Simulation summary

Ba5Pt2Ga2O5 in I4/mmm by GGA-PBEsol → shear modulus 39 GPa, Young's modulus 103 GPa
La4Bi2O in I4/mmm by r2SCAN+rVV10 → largest atomic moment 0.28 μB, magnetisation 0.17 T